Calculated properties

Calculations on InAlTe₂ (space group #140) with rev-vdW-DF2 yield a calculated density of 5.43 g/cm³ and a decomposition energy ΔEd (compound minus competing phases) of -43 meV atom⁻¹.

With DFT (r2SCAN), we obtain for Li₃AuSe₂ (space group #72) a conduction-band effective mass of 0.46 m₀.

With DD-r²SCANH with spin-orbit coupling, we obtain for HgCdSiSe₄ (space group #82) an offset of the lowest direct gap above the band gap computed with DD-r²SCANH of 0.03 eV.

Calculations on fluorite-type PtIn₂ with r²SCAN+rVV10 yield a calculated density of 10.89 g/cm³, a decomposition energy ΔEd (compound minus competing phases) of -39 meV atom⁻¹, a cohesive energy Ec of 4.39 eV/atom and an electronic DOS g(EF) of 0.36 per eV per atom. When it is measured, the density is 10.94 g/cm³ (damiaoite, given as specific gravity).

Calculations on Ti₂O₃F (space group #58) with r²SCAN+rVV10, from the optical spectrum yield a plasma frequency of the conduction electrons of 2.57 eV.

With r²SCAN+rVV10, we obtain for Sr4SbAsO (space group I4mm) an E_f of -1.9 eV/atom.

Calculations on YNi₂Bi₂ (space group #164) (element: Ni) with r²SCAN, with a core hole yield a site-averaged nickel 2p3/2 XPS binding energy calculated with a core hole of 851.98 eV and a largest Ni 2p3/2 core-level shift between any two sites of 0.00 eV.

Calculations on KNa2NbSbO2(PO4)3 (space group Cc) with DFT (r2SCAN) yield an E_f of -2.4 eV/atom.

Calculations on wurtzite GaAs (space group P63mc) with HSE06+D3 yield a calculated band gap of 1.5 eV. Experimentally, GaAs (sphalerite, F-43m) has a band gap of 1.43 eV (at Γ).

With DFT (r2SCAN), we obtain for SrY₂Te₄ (space group #10) a r2SCAN-calculated ε_inf of 6.76.

Calculations on MgCd (space group #221) with r²SCAN+rVV10, for the best-conducting or the mean polarisation yield a lowest plasmon energy ħω_p (highest-conductivity or averaged polarization) of 9.06 eV.

With hybrid DFT (HSE06), we obtain for Cs₂PoBr₆ (space group #225) a calculated band gap of 3.2 eV.